Compound	Case	Method	Remark	Work function of the uncoated surface [eV]
unmodified platinum (111)	ordered monolayer of the sulfonic acid C18H38O3S (R-SO3H → RSO3* + ½ H2, R = octadecyl), 4.28 molecules per nm², 2 per cell	r²SCAN+rVV10 on rev-vdW-DF2 geometries	not checked against measurements	5.84
unmodified iridium (111)	ordered monolayer of the thiol C6HF5S (R-SH → RS* + ½ H2, R = pentafluorophenyl), 2.62 molecules per nm², 1 per cell	BEEF-vdW on rev-vdW-DF2 geometries	not checked against measurements	5.72